Computed values

## Ni₂B (I4/mcm, #140), chlorine on the boron site, 1 of 8 replaced
HSE03 results
DOS near EF (about ±0.4 eV): 0.349 states/eV per atom

## Al₃TaLaSr₃O₁₂ (Amm2, #38)
WC results
DOS near EF (about ±0.4 eV): 0.420 states/eV per atom